DFT results

HSE06 run on IrNi5(10-10) surface (P-62m, no. 189), slab thickness = 7.5 Å finished: DOS near EF (about ±0.2 eV) = 0.216 states/eV per atom, spin polarization near the Fermi level = -12.83 %, highest spin magnetic moment among all atomic sites = 1.265 μB